With GGA-PBE, we obtain for tetragonal Pb3SnTe2S2 [#123] (remark: doubtful: the cell and its end members may not have kept one structure) an excess enthalpy over a mechanical mixture of P4/mmm Pb3SnS4 and P4/mmm Pb3SnTe4 of 78.31 meV per atom.